First-principles data

Compound; Space group; System; Method; Remark; Result
(001)-oriented monoclinic Ge2Si surface; C2, no. 5; H-passivated thin film, t = 12.1 Å; HISS; -; computed min. direct gap 2.359 eV
In6AsSb5; C2; neutral Sb vacancy (site 3 of 5), 36-atom cell; DFT (r2SCAN); -; "mean outward NN displacement Δr around the defect -0.221 angstrom; maximum host-atom displacement Δr_max 0.706 angstrom"
rhombohedral CdI2 (cadmium iodide); R-3m, no. 166; isolated sheet, 4 monolayers; HSE06+D3; -; cleavage energy Ecl 0.1 J m⁻²
tetragonal CuNiTi4; P4/mmm, no. 123; -; optPBE-vdW; -; cell volume per atom 15 A^3/atom
(001)-oriented monoclinic Ni2Pt2CoMn surface; P2/m, no. 10; film 6.3 angstroms in thickness; DFT (r2SCAN); -; surface energy per unit area 1.4 J m⁻²
hexagonal AgHf6Sb2; P-62m, no. 189; -; SevenNet-l3i5 (machine-learned potential); -; cell volume per atom 22 A^3/atom
trigonal SnTe2 (tin ditelluride); P-3m1, no. 164; Te_{i}^×, 27-atom simulation cell; rVV10; doubtful: the cell, or its vacuum, may be too small for this result; D(E) averaged from about 0.4 eV below to about 0.4 eV above EF 0.545 states/eV per atom
monoclinic Sn6Si5C; Cm, no. 8; Co_{Si} (site 5 of 5), on 1 of 15 sublattice sites; DFT (r2SCAN); -; "lattice constant a 15.25 angstrom; lattice parameter b 3.987 angstrom; lattice parameter c 10.06 angstrom; average distance from the dopant site to its 4 nearest neighbors 2.369 angstrom; volume change per atom -1.729 %"